Calculated properties

Q: What does hybrid DFT (HSE06) give for the (110) face of delta-LiAlO2 (9.6 Å film)?
A: The mean distance to the closest neighbouring atom is 1.849 Å, the z_max − z_min of the slab's atomic positions is 8.352 Å and the shortest interatomic distance is 1.741 Å.

Q: What does hybrid DFT (HSE06) give for the (110) face of NaO [Cmce] (8.6 Å film)?
A: The mean distance to the closest neighbouring atom is 1.884 Å, the z_max − z_min of the slab's atomic positions is 7.191 Å and the shortest interatomic distance is 1.492 Å.

Task: estimate the DFT (r2SCAN) result for the (100) face of Mg2ScSn3 [Cmmm] (4.5 Å film).
Answer: mean distance to the closest neighbouring atom 3.031 Å, z_max − z_min of the slab's atomic positions 2.666 Å and shortest interatomic distance 2.961 Å

Q: What does DFT (PBEsol) give for the (100) surface of Ti3Sn2N5 [C2/m] (5.0 Å film)?
A: The mean distance to the closest neighbouring atom is 2.039 Å, the z_max − z_min of the slab's atomic positions is 3.917 Å and the shortest interatomic distance is 1.904 Å.

Task: estimate the DFT (r2SCAN) result for the (111) face of Ir3Rh [Pm-3m] (17.6 Å film).
Answer: mean distance to the closest neighbouring atom 2.684 Å, z_max − z_min of the slab's atomic positions 15.41 Å and shortest interatomic distance 2.666 Å

Q: What does DFT (r2SCAN) give for the (0001) face of Ta3W4Mo2 [P-3m1] (16.5 Å film)?
A: The mean distance to the closest neighbouring atom is 2.679 Å, the z_max − z_min of the slab's atomic positions is 15.29 Å and the shortest interatomic distance is 2.578 Å.

Task: estimate the DFT (r2SCAN) result for the (010) face of Mg2La3Au3Sn [Amm2] (6.5 Å film).
Answer: mean distance to the closest neighbouring atom 2.928 Å, z_max − z_min of the slab's atomic positions 4.793 Å and shortest interatomic distance 2.791 Å

Task: estimate the DFT (r2SCAN) result for the (100) face of NiCu2Al [I-4m2] (5.4 Å film).
Answer: mean distance to the closest neighbouring atom 2.466 Å, z_max − z_min of the slab's atomic positions 3.638 Å and shortest interatomic distance 2.434 Å

Task: estimate the DFT (PBEsol) result for a (0001) film of Pt3Zn2 (about 11 Å thick ({111} on the underlying cubic axes), with Ni for the outermost Pt).
Answer: mean distance to the closest neighbouring atom 2.457 Å, vertical distance between the top and bottom atoms 7.771 Å and substituent–host nearest-neighbor distance in the film 2.409 Å

Task: estimate the DFT (r2SCAN) result for the (110) surface of Sc3RuAg2 [P4/mmm] (6.9 Å film).
Answer: mean distance to the closest neighbouring atom 2.784 Å, z_max − z_min of the slab's atomic positions 4.627 Å and shortest interatomic distance 2.609 Å

Q: What does hybrid DFT (HSE06) give for the (001) face of BaAgI3 [C2/m] (15.2 Å film)?
A: The mean distance to the closest neighbouring atom is 2.969 Å, the z_max − z_min of the slab's atomic positions is 13.31 Å and the shortest interatomic distance is 2.800 Å.

Q: What does DFT (r2SCAN) give for the (010) face of Hf2ZrCoCu2Al3 [Amm2] (16.7 Å film)?
A: The mean distance to the closest neighbouring atom is 2.498 Å, the z_max − z_min of the slab's atomic positions is 15.30 Å and the shortest interatomic distance is 2.349 Å.

Task: estimate the DFT (r2SCAN) result for the (100) face of MgPd5Zn2 [I4/mmm] (10.2 Å film).
Answer: mean distance to the closest neighbouring atom 2.600 Å, z_max − z_min of the slab's atomic positions 8.425 Å and shortest interatomic distance 2.515 Å

Q: What does hybrid DFT (HSE06) give for the (10-10) face of CsKNa2Te2 [P-3m1] (13.9 Å film)?
A: The mean distance to the closest neighbouring atom is 3.226 Å, the z_max − z_min of the slab's atomic positions is 12.40 Å and the shortest interatomic distance is 2.913 Å.

Q: What does hybrid DFT (HSE06) give for the (100) face of ordered CdSe0.4Te0.6 [Imm2] (6.7 Å film)?
A: The mean distance to the closest neighbouring atom is 2.674 Å, the z_max − z_min of the slab's atomic positions is 4.984 Å and the shortest interatomic distance is 2.591 Å.

Q: What does DFT (r2SCAN) give for the (100) face of BaCoRhGe2 [I-4m2] (8.1 Å film)?
A: The mean distance to the closest neighbouring atom is 2.522 Å, the z_max − z_min of the slab's atomic positions is 6.309 Å and the shortest interatomic distance is 2.225 Å.

Q: What does DFT (r2SCAN) give for the (110) face of ordered Ba0.5Ca0.5Au [Fm-3m] (10.7 Å film)?
A: The mean distance to the closest neighbouring atom is 3.076 Å, the z_max − z_min of the slab's atomic positions is 9.574 Å and the shortest interatomic distance is 3.004 Å.

Task: estimate the hybrid DFT (HSE06) result for the (100) surface of K2CdSnS4 [I-4] (18.1 Å film).
Answer: mean distance to the closest neighbouring atom 2.605 Å, z_max − z_min of the slab's atomic positions 16.85 Å and shortest interatomic distance 2.313 Å

Q: What does hybrid DFT (HSE06) give for the (100) face of Mg2AgAlS4 [I-42m] (5.7 Å film)?
A: The mean distance to the closest neighbouring atom is 2.279 Å, the z_max − z_min of the slab's atomic positions is 5.728 Å and the shortest interatomic distance is 2.167 Å.

Q: What does hybrid DFT (HSE06) give for the (001) face of monoclinic GeO2 [P21/c] (7.0 Å film)?
A: The mean distance to the closest neighbouring atom is 1.780 Å, the z_max − z_min of the slab's atomic positions is 6.852 Å and the shortest interatomic distance is 1.748 Å.

Task: estimate the DFT (r2SCAN) result for the (010) face of Ti3C2N [Immm] (6.4 Å film).
Answer: mean distance to the closest neighbouring atom 2.097 Å, z_max − z_min of the slab's atomic positions 4.364 Å and shortest interatomic distance 2.042 Å

Q: What does DFT (PBEsol) give for the (110) surface of Hf3TaMn4 [P4/mmm] (8.7 Å film)?
A: The mean distance to the closest neighbouring atom is 2.593 Å, the z_max − z_min of the slab's atomic positions is 6.772 Å and the shortest interatomic distance is 2.512 Å.

Q: What does DFT (r2SCAN) give for the (010) face of ordered Ta0.6Nb0.4C [Immm] (4.4 Å film)?
A: The mean distance to the closest neighbouring atom is 2.139 Å, the z_max − z_min of the slab's atomic positions is 2.321 Å and the shortest interatomic distance is 2.117 Å.

Task: estimate the DFT (r2SCAN) result for the (100) face of CoSb2-type RhP2 (10.6 Å film).
Answer: mean distance to the closest neighbouring atom 2.221 Å, z_max − z_min of the slab's atomic positions 8.684 Å and shortest interatomic distance 2.168 Å

Task: estimate the DFT (r2SCAN) result for the (100) surface of ZrTiGeSi3 [C2] (6.5 Å film).
Answer: mean distance to the closest neighbouring atom 2.534 Å, z_max − z_min of the slab's atomic positions 4.748 Å and shortest interatomic distance 2.417 Å

Task: estimate the r²SCAN+D3(BJ) result for a sheet of Hf4ZrSTe9 [Cm] (1 layer).
Answer: mean distance to the closest neighbouring atom 2.813 Å, vertical distance between the top and bottom atoms 3.751 Å, lattice constant a 3.950 Å and cell parameter along the b axis 34.22 Å

Task: estimate the DFT (r2SCAN) result for the (100) face of SrZn2AlSi [I4mm] (4.2 Å film).
Answer: mean distance to the closest neighbouring atom 2.635 Å, z_max − z_min of the slab's atomic positions 2.371 Å and shortest interatomic distance 2.452 Å

Q: What does DFT (PBEsol) give for the (110) surface of Ti4RuCoCu2 [P4mm] (8.6 Å film)?
A: The mean distance to the closest neighbouring atom is 2.464 Å, the z_max − z_min of the slab's atomic positions is 6.525 Å and the shortest interatomic distance is 2.302 Å.

Q: What does DFT (r2SCAN) give for the (010) surface of Au6In3Sb2 [P21/c] (11.3 Å film)?
A: The mean distance to the closest neighbouring atom is 2.755 Å, the z_max − z_min of the slab's atomic positions is 10.48 Å and the shortest interatomic distance is 2.694 Å.

Task: estimate the DFT (r2SCAN) result for the (010) face of Ge2Si5C [Cm] (3.7 Å film).
Answer: mean distance to the closest neighbouring atom 2.073 Å, z_max − z_min of the slab's atomic positions 3.943 Å and shortest interatomic distance 1.801 Å

Q: What does hybrid DFT (HSE06) give for the (100) face of In5GaP6 [C2] (12.3 Å film)?
A: The mean distance to the closest neighbouring atom is 2.472 Å, the z_max − z_min of the slab's atomic positions is 10.83 Å and the shortest interatomic distance is 2.375 Å.

Task: estimate the DFT (r2SCAN) result for the (110) face of Mg5NiZn4 [P4/mmm] (9.0 Å film).
Answer: mean distance to the closest neighbouring atom 2.725 Å